Formula  Symmetry  System  Method  Remark  Result
c-silicon  -  Wᵢ migration, path: the lowest for long-range travel, charge +1  PBEsol  a change of spin could lower the barrier; the same calculation in r2SCAN missed its lab check  volume of migration, defined as +∂E_m/∂p 12.3 Å^3; slope of migration energy vs. tensile biaxial strain in the (001) plane -87 meV/%; min. dE_m/dε over orientations (uniaxial stress ∥ [110], tensile ε > 0) -67 meV/%; upper limit over orientations of the slope of hopping barrier versus tensile strain, uniaxial loading along [110] -14 meV/%
4H-SiC  P63mc  H migration by the interstitial mechanism, path: the lowest for long-range travel within one plane, charge +1  r2SCAN  a rival form or path lies close; not checked against measurements  volume of migration, defined as +∂E_m/∂p -0.8 Å^3; slope of migration energy vs. tensile biaxial strain in the (001) plane 38 meV/%; min. dE_m/dε over orientations (uniaxial stress ∥ [100], tensile ε > 0) -10 meV/%; upper limit over orientations of the slope of hopping barrier versus tensile strain, uniaxial loading along [100] 65 meV/%
monoclinic HfO2  P21/c  S migration by the interstitial mechanism, path: the lowest for long-range travel within one plane, charge +2  HSE06  a rival form or path lies close; not checked against measurements  volume of migration, defined as +∂E_m/∂p 9.5 Å^3; slope of migration energy vs. tensile biaxial strain in the (001) plane 81 meV/%; strain derivative of the migration barrier for uniaxial stress along [100] (tensile strain positive) -57 meV/%
wurtzite aluminum nitride  -  diffusion of N-site S via N vacancies, path: the lowest for long-range travel within one plane, charge +2  DD-r2SCAN  the pair may not be bound; a rival form or path lies close; not checked against measurements  volume of migration, defined as +∂E_m/∂p 2.4 Å^3; slope of migration energy vs. tensile biaxial strain in the (001) plane -46 meV/%; min. dE_m/dε over orientations (uniaxial stress ∥ [100], tensile ε > 0) -84 meV/%; upper limit over orientations of the slope of hopping barrier versus tensile strain, uniaxial loading along [100] 102 meV/%
CuAu-I ordered InGaAs2  P-4m2  Na migration by the interstitial mechanism, an ordered alloy, path: the lowest for long-range travel within one plane, charge +1  PBEsol  a rival form or path lies close; not checked against measurements  volume of migration, defined as +∂E_m/∂p 3.2 Å^3; slope of migration energy vs. tensile biaxial strain in the (001) plane -8 meV/%; minimum strain derivative of the migration barrier over orientations, for tensile strain under uniaxial stress along [100] of the tetragonal cell -31 meV/%; upper limit over orientations of the change in hopping barrier per unit tensile strain, uniaxially stressed along [100] of the tetragonal cell 24 meV/%
hexagonal close-packed ruthenium  -  diffusion of Ru-site Ag via Ru vacancies, path: the lowest for long-range travel  PBEsol  a rival form or path lies close; this method missed its lab check  volume of migration, defined as +∂E_m/∂p 2.5 Å^3; slope of migration energy vs. tensile biaxial strain in the (001) plane -102 meV/%; min. dE_m/dε over orientations (uniaxial stress ∥ [100], tensile ε > 0) -72 meV/%; upper limit over orientations of the slope of hopping barrier versus tensile strain, uniaxial loading along [100] 13 meV/%
fcc gold  -  diffusion of Au-site Zr via Au vacancies, path: the lowest for long-range travel  r2SCAN  the same calculation in PBEsol missed its lab check  volume of migration, defined as +∂E_m/∂p 2.4 Å^3; rate of change of the diffusion barrier with equibiaxial tensile strain in the (111) plane, lowest value over orientations -25 meV/%; biaxial strain sensitivity of the activation energy for migration, (111) plane, tension positive, signed maximum over orientations 0 meV/%; min. dE_m/dε over orientations (uniaxial stress ∥ [100], tensile ε > 0) -66 meV/%; upper limit over orientations of the slope of hopping barrier versus tensile strain, uniaxial loading along [100] 31 meV/%
zincblende gallium arsenide  -  Siᵢ migration, path: the lowest for long-range travel, charge +2  PBEsol  the same calculation in r2SCAN missed its lab check  volume of migration, defined as +∂E_m/∂p 4.2 Å^3; rate of change of the diffusion barrier with equibiaxial tensile strain in the (001) plane, lowest value over orientations -33 meV/%; biaxial strain sensitivity of the activation energy for migration, (001) plane, tension positive, signed maximum over orientations 6 meV/%; min. dE_m/dε over orientations (uniaxial stress ∥ [110], tensile ε > 0) -87 meV/%; upper limit over orientations of the slope of hopping barrier versus tensile strain, uniaxial loading along [110] 55 meV/%
orthorhombic nickel monosilicide  No. 62  Oᵢ migration, path: the lowest for long-range travel along one line  r2SCAN  a rival form or path lies close; not checked against measurements  volume of migration, defined as +∂E_m/∂p -1.5 Å^3; slope of migration energy vs. tensile biaxial strain in the (001) plane -70 meV/%; strain derivative of the migration barrier for uniaxial stress along [100] (tensile strain positive) -45 meV/%
zircon-type ZrSiO₄  -  Pᵢ migration, path: the lowest for long-range travel along one line, charge -1  r2SCAN  a rival form or path lies close; not checked against measurements  volume of migration, defined as +∂E_m/∂p -1.1 Å^3; slope of migration energy vs. tensile biaxial strain in the (001) plane -29 meV/%; min. dE_m/dε over orientations (uniaxial stress ∥ [100], tensile ε > 0) -59 meV/%; upper limit over orientations of the slope of hopping barrier versus tensile strain, uniaxial loading along [100] 31 meV/%
carbon  No. 227  Sbᵢ migration, path: the lowest for long-range travel, charge 0  HSE06  a rival form or path lies close; the same calculation in r2SCAN missed its lab check  volume of migration, defined as +∂E_m/∂p 1.1 Å^3; rate of change of the diffusion barrier with equibiaxial tensile strain in the (001) plane, lowest value over orientations -170 meV/%; biaxial strain sensitivity of the activation energy for migration, (001) plane, tension positive, signed maximum over orientations 36 meV/%; min. dE_m/dε over orientations (uniaxial stress ∥ [110], tensile ε > 0) -353 meV/%; upper limit over orientations of the slope of hopping barrier versus tensile strain, uniaxial loading along [110] 388 meV/%
baddeleyite (zirconia)  -  Gaᵢ migration, path: the lowest for long-range travel within one plane, charge +3  HSE06  a rival form or path lies close; not checked against measurements  volume of migration, defined as +∂E_m/∂p 5.2 Å^3; slope of migration energy vs. tensile biaxial strain in the (001) plane -86 meV/%; strain derivative of the migration barrier for uniaxial stress along [100] (tensile strain positive) 39 meV/%
bcc tungsten  -  diffusion of W-site Ag via W vacancies, path: the lowest for long-range travel  PBEsol  this method missed its lab check  volume of migration, defined as +∂E_m/∂p 0.8 Å^3; rate of change of the diffusion barrier with equibiaxial tensile strain in the (110) plane, lowest value over orientations -95 meV/%; biaxial strain sensitivity of the activation energy for migration, (110) plane, tension positive, signed maximum over orientations 58 meV/%; min. dE_m/dε over orientations (uniaxial stress ∥ [100], tensile ε > 0) -8 meV/%; upper limit over orientations of the slope of hopping barrier versus tensile strain, uniaxial loading along [100] -6 meV/%
platinum  No. 225  vacancy-mediated Pt self-diffusion, path: a nearest-neighbour hop  RPBE  the same calculation in PBEsol missed its lab check  volume of migration, defined as +∂E_m/∂p 2.9 Å^3; rate of change of the diffusion barrier with equibiaxial tensile strain in the (111) plane, lowest value over orientations -47 meV/%; biaxial strain sensitivity of the activation energy for migration, (111) plane, tension positive, signed maximum over orientations -14 meV/%; min. dE_m/dε over orientations (uniaxial stress ∥ [100], tensile ε > 0) -83 meV/%; upper limit over orientations of the slope of hopping barrier versus tensile strain, uniaxial loading along [100] 31 meV/%
wurtzite zinc oxide  No. 186  Siᵢ migration, path: the lowest for long-range travel within one plane, charge +4  PBEsol  a rival form or path lies close; not checked against measurements  volume of migration, defined as +∂E_m/∂p 11.7 Å^3; slope of migration energy vs. tensile biaxial strain in the (001) plane -42 meV/%; min. dE_m/dε over orientations (uniaxial stress ∥ [100], tensile ε > 0) -55 meV/%; upper limit over orientations of the slope of hopping barrier versus tensile strain, uniaxial loading along [100] 12 meV/%
diamond-cubic germanium  -  Caᵢ migration, path: the lowest for long-range travel, charge +2  r2SCAN  this method missed its lab check  volume of migration, defined as +∂E_m/∂p 6.0 Å^3; slope of migration energy vs. tensile biaxial strain in the (001) plane -35 meV/%; min. dE_m/dε over orientations (uniaxial stress ∥ [110], tensile ε > 0) -66 meV/%; upper limit over orientations of the slope of hopping barrier versus tensile strain, uniaxial loading along [110] 31 meV/%